{"formula": "amorphous HfO2 surface at a coverage of 6.7 F atoms per nm²", "case": "C atom (bonded to 2 H, C and Al, and to Hf of the surface) of intact adsorbed AlEt3, surface coverage 0.84 nm⁻²", "xc": "r2SCAN ΔSCF on r2SCAN+rVV10 geometries", "remark": "not checked against measurements; one small patch, and a learned potential made the glass; the surface is metastable, as it has a lower form", "C 1s BE shift from C bound to 2 H, C and Al in gas-phase TEAl [eV]": -0.18, "C 1s initial-state shift vs. C bonded to 2 H, C and Al in gas-phase AlEt3 [eV]": 1.18, "final-state (screening) contribution to the C 1s core-level shift relative to C bonded to 2 H, C and Al in gaseous AlEt3 [eV]": -1.36}
{"formula": "clean (-111)-oriented monoclinic ZrO2 surface", "case": "O atom (bonded to C) of intact adsorbed CO, surface coverage 0.75 nm⁻²", "xc": "HSE06 ΔSCF on r2SCAN+rVV10 geometries", "remark": "its lab check passed, but had no case like this; less sure, as electrons probably drifted into a level that the hole pulls down", "O 1s BE (vs. E_vac of the adsorbate-free surface, one-point calibration to experiment) [eV]": 540.96, "O 1s binding energy shift relative to the substrate peak [eV]": 5.78}
{"formula": "zinc-blende GeSi", "sg": "F-43m", "case": "Co on Si's site, ordered model, neutral, 1 unpaired electron", "xc": "r2SCAN", "remark": "rough, as its electronic state depends on the k-points", "off-centre shift of cobalt relative to the lattice site [Å]": 0.02}
{"formula": "α-cristobalite SiO2(101) with 4.9 Si-H per nm² and adsorbed HBr", "case": "molecular adsorbate, areal density 0.61 nm⁻²", "xc": "r2SCAN+rVV10", "sum of the net atomic Bader charges over the adsorbate [e]": -0.01, "adsorption-induced change in vacuum level, ΔE_vac [eV]": 0.17}
{"formula": "amorphous In-Ga-Zn-O (In:Ga:Zn = 1:4:1)", "case": "In atom (bonded to 5 O; 3.41 Å from the defect) at interstitial H (charge +1; as a hydroxyl; nearest metals Ga at 2.4 Å, In at 2.7 Å, Ga at 3.0 Å, Zn at 3.1 Å and Ga at 3.4 Å)", "xc": "LAK on r2SCAN geometries", "remark": "such values missed their lab check, which had only other elements; a learned potential made the glass", "C_Q (e²qQ/h) of ¹¹⁵In [MHz]": 131}
{"formula": "silicon (100) surface in the 2×1 reconstruction with one fluorine atom at each end of every dimer", "case": "etch step (*Si)2SnF2 → the surface without it + SnF2(g) (SnF2 leaving; once the site has reacted with 1 F2; Sn in place of the reacting Si atom), periodic slab with a lateral area of 1.18 nm²", "xc": "r2SCAN+rVV10", "remark": "its k-points omit Γ, so the gap may be too wide; the saddle covers only a later part of the step; the saddle may be that of another motion", "calculated thin-slab energy gap at the reaction saddle point, taking surface states into account [eV]": 1.03}
{"formula": "HfZrO4 (HZO)", "sg": "Pc", "case": "W_Hf, polar orthorhombic phase, Hf and Zr in alternate (001) planes, charge -1, spin 3/2, about C1 symmetry, nucleus: O with 2 Zr at 2.01 to 2.14 Å and 1 W at 2.06 Å, 2.06 Å from the atom with the most spin", "xc": "HSE06", "oxygen-17 hyperfine interaction tensor eigenvalue closest to zero [MHz]": 2.51, "¹⁷O HFC principal value Aii (second largest in magnitude) [MHz]": -3.28, "¹⁷O HFC principal value Aii (greatest in magnitude) [MHz]": -3.87, "core contribution to the ¹⁷O Fermi contact term [MHz]": 1.19}
{"formula": "4H-silicon carbide", "case": "Re_C, 4H polytype, C k site, charge state +3, Re relaxed off-site, free-carrier scattering neglected, directionally averaged", "xc": "PBEsol (partly with r2SCAN force constants) + T-matrix and Boltzmann transport", "remark": "the same calculation in r2SCAN missed its lab check on dopants that give free carriers; the defect's scattering is probably a little low; rough, as it's largely extrapolated to long waves; from a small supercell, whose images affect the defect strongly", "lattice thermal conductivity at 300 K for a defect concentration of 1 × 10²¹ cm⁻³ [W/(m K)]": 26.6}
{"formula": "otherwise H-passivated (110) surface of Ge", "case": "band of the rock of BH2 bonded to two Ge (mixed with the twist of BH2 bonded to two Ge; one mode per cell) at the reacting site after the step B2H6(g) → BH3* + BH3(g) (at two bonded surface atoms (bare Ge and bare Ge)), lateral cell size 1.4 nm²", "xc": "PBEsol", "remark": "the product may have lower forms", "harmonic vibrational wavenumber ν̃ [cm^-1]": 577}
{"formula": "rock salt-type GaN:Ca,Ge (25% Ca, 25% Ge, relative to all cations)", "case": "fully relaxed Ga24Ca12Ge12N48 supercell, one special quasi-random structure", "xc": "r2SCAN+rVV10", "remark": "this method missed its lab check", "E − Ewz [meV per formula unit]": 433.2}
{"formula": "Ti(0001) with a terrace Br density of 3.4 per nm²", "case": "etch step *TiBr2 + *Br → TiBr3(g) (the Ti is an adatom, and takes Br from the terrace), lateral cell area of 1.19 nm²", "xc": "RPBE//r2SCAN+rVV10", "remark": "not checked against measurements; a higher saddle may lie on the way; its electronic state is in doubt; r2SCAN+rVV10's magnetism here may be an artefact", "reaction barrier [eV]": 0.11, "Ea,rev (from the adsorbed products) [eV]": 0.06}
{"formula": "the reaction Pt(CH2CHCH2)2* → Pt(CH2CHCH2)* + CH2CHCH2* on Pt(111)", "xc": "optB88-vdW//rev-vdW-DF2", "remark": "this method puts whole depositions too far uphill", "ΔrE for separately adsorbed species [eV]": -0.21}